Computed values

The reaction O-Mn(iPr-amd)* + N2H4 → O-Mn(NHNH2)* + HiPr-amd (co-reactant's ligand exchange; following O-H* + Mn(iPr-amd)2 → O-Mn(iPr-amd)* + HiPr-amd; the grafted Mn is bonded to one O and one OH of the surface; iPr-amd = N,N'-diisopropylacetamidinato) on alpha-cristobalite SiO2 (101) surface, single silanol coverage 4.9 /nm² (1.63 nm² cell) was studied in RPBE//r2SCAN+rVV10 (remark: r2SCAN+rVV10 missed its lab check on barriers; a barrierless path may exist; a lower path may exist), where its E_a from the adsorbed state equals 0.42 eV, its saddle-point energy relative to the separated reactants equals -0.14 eV, its barrier for the back reaction of the adsorbed products equals 0.13 eV and its overall activation energy, largest rise from any state to a later one, with desorption included equals 0.64 eV.
Within HSE06-D3(BJ)//r2SCAN+rVV10 with a ωB97M-V cluster correction, the etch step (*Ge)2(*GeH)Ge(SH) + HBr(g) → (*Ge)2(*GeH)GeBr + H2S(g) (HBr replacing SH) on dimerized Ge(100)-(2×1) with one SH at the same end of every dimer in the row and one H at the opposite end (at the Ge that starts bonded to S at 2.27, Ge at 2.45, Ge at 2.46 and Ge at 2.51 Å, whose 2.27 Å bond breaks, 1.28 nm² cell) (remark: r2SCAN+rVV10 missed its lab check on barriers) is found to have an E_a (from the adsorbed state) of 0.69 eV, a relative TS energy (separated reactants = 0) of 0.38 eV and a transition-state energy relative to the adsorbed products of 1.01 eV.